DFT results

DFT (PBEsol) gives a neutral Fe antisite on the Si site in Sc2FeSiSn [No. 12] (30-atom cell) an average DOS within approximately ±0.4 eV of the Fermi level of 0.735 states/eV per atom, a spin polarization around the Fermi energy of -1.74 %, a total magnetic moment per cell of 3.309 Bohr magnetons and a maximum site-projected spin moment of 1.615 Bohr magnetons.

DFT (LDA) gives LaAg5 [No. 216] an average DOS within approximately ±0.4 eV of the Fermi level of 0.505 states/eV per atom.

DFT (PBEsol) predicts that PtNi5Al6 [Pmmm] has an average DOS within approximately ±0.4 eV of the Fermi level of 0.426 states/eV per atom.

MS-PBEl predicts that TiCuAl [No. 107] has an average DOS within approximately ±0.4 eV of the Fermi level of 0.664 states/eV per atom.